DFT results

When the (10$\bar{1}$0) facet of Ga3 N2 P1 in #157 (5.1 Å film) is calculated with PET-OMat-S (machine-learned potential), the surface energy γ is 0.76 J m-2.

We ran r2SCAN+rVV10 on the (10$\bar{1}$0) facet of Al1 Fe3 Y2 in #194 (13.4 Å film) and found that its WF is 3.04 eV.